At the r2SCAN level, the V-Fe-Ru-Ga compound VFeRuGa (F-43m) shows a nearest neighbours (Fe–Ga) of 2.53 Å, a nearest neighbours (V–Fe) of 2.53 Å and a nearest neighbours (V–Ru) of 2.53 Å.
According to r2SCAN+SOC, thallium mercury bromide (Tl6HgBr8) (R-3) has a valence spin splitting of 0.00 meV, a valence spin splitting coefficient α of 0.00 eV Å, a conduction spin splitting of 0.00 meV and a conduction spin splitting coefficient α of 0.00 eV Å.
At the HSE06 level, La6Sb5P (C2/m) shows a computed band gap with spin-orbit coupling of 0.00 eV.
At the r2SCAN level, the Rh-Ir-Au compound Rh2IrAu (P4/mmm) shows a reflectance (450 nm) of 70 %, a reflectance (550 nm) of 77 %, a reflectance (633 nm) of 78 % and a reflectance (650 nm) of 78 %.
At the r2SCAN level, the Nb-W compound Nb15W (Cmmm) shows a formation energy of 0.00 eV/atom.
According to r2SCAN, the Ca-Mg-Zn compound Ca3Mg8Zn3 (Immm) has an absorption of a small sphere in water (400 to 700 nm) of 20 μm²/μm³ and an absorption of a small sphere in water (700 to 1350 nm) of 2.4 μm²/μm³.
At the HSE06 level, ordered LaPtSb0.5P0.5 (P3m1) shows a computed band gap of 0.00 eV.
At the r2SCAN level, La2RuPN (P4/nmm) shows a plasma frequency of 2.42 eV, a rms Fermi velocity of 2.73 ×10⁵ m/s, a resistivity times mean free path of 24.9 ×10⁻¹⁶ Ω m², a lowest plasma frequency of 2.38 eV, a highest plasma frequency of 2.48 eV and a resistivity times mean free path along best axis of 22.9 ×10⁻¹⁶ Ω m².